DFT results

## cubic CoMoTa2(110) surface (Fm-3m), 6.6 Å slab
GGA-PBEsol results
density of states within about 0.2 eV of the Fermi energy: 1.003 states/eV per atom
electron spin polarization in an energy window around EF: -0.70 %
highest spin magnetic moment among all atomic sites: 0.875 μ_B